Simulation summary

Task: estimate the PBEsol+SOC result for MnRu (No. 221).
Answer: DOS within ~0.2 eV of E_F 0.648 states/eV per atom, max. atomic spin moment m_s 2.902 μB and largest orbital moment magnitude on any atom 0.029 μB

Task: estimate the LDA+SOC result for Sc2Fe3Ir (No. 166) (FM configuration).
Answer: DOS within ~0.2 eV of E_F 0.985 states/eV per atom, max. atomic spin moment m_s 1.448 μB and largest orbital moment magnitude on any atom 0.080 μB

Q: What does v2-sregTM give for GaCoF6 (No. 148) (remark: doubtful: the run may have ended in a false, metastable or unconverged electronic or spin state)?
A: The DOS within ~0.2 eV of E_F is 0.638 states/eV per atom.

Q: What does r2SCAN give for TiNb3C4 (Pmm2)?
A: The DOS within ~0.2 eV of E_F is 0.436 states/eV per atom.

Task: estimate the LDA (VWN) result for Os4Ni5 (No. 139).
Answer: DOS within ~0.2 eV of E_F 1.212 states/eV per atom

Task: estimate the r2SCAN result for Nb2TiN3 (Immm) (+3% biaxial strain in the (100) plane, other dimensions held).
Answer: DOS within ~0.2 eV of E_F 0.445 states/eV per atom, strain energy per atom 39.53 meV per atom and average in-plane stress (σ_xx + σ_yy)/2 (tensile > 0) 19.01 GPa

Task: estimate the r2SCAN-L result for Lu6In2O (No. 225) ((001) in-plane biaxial strain of +2%).
Answer: DOS within ~0.2 eV of E_F 0.935 states/eV per atom

Q: What does LDA give for CaTiN2 (I41/amd)?
A: The DOS within ~0.2 eV of E_F is 0.055 states/eV per atom.